Calculations on K2MnPI (space group Ima2) (ferromagnetic) with HSE06 yield a maximum site-projected spin moment of 4.237 μB.

With PBE, we obtain for Cr4Os2B (space group Fd-3m) a maximum site-projected spin moment of 0.000 μB.

Calculations on manganous chloride (space group C2/m) with LDA yield a maximum site-projected spin moment of 4.306 μB.

Calculations on CsVMo2O8 (space group P-3m1) with PBE+U yield a maximum site-projected spin moment of 1.797 μB.

With PBE+U, we obtain for Co3Bi4O6F6 (space group P1) a maximum site-projected spin moment of 2.760 μB.

With r²SCAN, we obtain for SrCu3Mn4O12 (space group Im-3) a maximum site-projected spin moment of 3.390 μB.

Calculations on Hf10MnSn7 (space group P-31m) with PBE yield a maximum site-projected spin moment of 0.000 μB.

With r²SCAN, we obtain for NaCoV2O6 (space group C2/m) a maximum site-projected spin moment of 1.010 μB.

Calculations on cobalt(II) tantalate (space group C2/m) (-2.4% equibiaxial strain in (001)) with PBEsol+U yield a maximum site-projected spin moment of 2.723 μB.

With PBE, we obtain for Ca2Ni12As7 (space group P-6) a maximum site-projected spin moment of 0.000 μB.

Calculations on L12 TiCo3 (space group Pm-3m) (at 16 GPa) with PW91 (remark: doubtful) yield a maximum site-projected spin moment of 0.158 μB.

With PBE+U, we obtain for Mn3CdO6 (space group Cmmm) a maximum site-projected spin moment of 3.890 μB.

With PBE+U, we obtain for Sr2IrNiO6 (space group I4/m) a maximum site-projected spin moment of 1.810 μB.

Calculations on Mn2HfTiO6 (space group R3) with LDA yield a maximum site-projected spin moment of 4.368 μB.

Calculations on CdCrB3O7 (space group Cmme) with r²SCAN yield a maximum site-projected spin moment of 2.900 μB.

Calculations on CdPb3Cu2O6 (space group P4mm) with r²SCAN (remark: doubtful) yield a maximum site-projected spin moment of 0.241 μB.

Calculations on fluorite PrO2 (external pressure of 4 GPa) with HSE03 yield a maximum site-projected spin moment of 1.255 μB. Measurements on PrO2 (Fm-3m) at ambient pressure find an ordered moment of 0.6 μB (for Pr, low temperature, approximate value).

Calculations on Ba4TiV2O10 (space group I4/mmm) with PBE+U yield a maximum site-projected spin moment of 1.000 μB.

With PBE0, we obtain for Hf2TiVO8 (space group Cm) (+2% equibiaxial strain in (100)) a maximum site-projected spin moment of 0.747 μB.

With HSE06, we obtain for VHf2TaO8 (space group Cmm2) a maximum site-projected spin moment of 1.844 μB.

Calculations on CuSn3O4 (space group Fmm2) with rev-vdW-DF2 yield a maximum site-projected spin moment of 0.427 μB.

With PBEsol+U, we obtain for Hf2ZrVO8 (space group Cmmm) (-2.4% biaxial strain in the (001) plane) a maximum site-projected spin moment of 0.977 μB.

With PBEsol, we obtain for SbFeSe3 (space group R3) (+1.6% [11-20] uniaxial strain) a maximum site-projected spin moment of 2.685 μB, an energy relative to the unstrained structure of 0.806 meV/atom and a uniaxial tensile stress (negative in compression) of 0.768 GPa.

With LDA (VWN), we obtain for NdOI (space group P4/nmm) a maximum site-projected spin moment of 3.019 μB.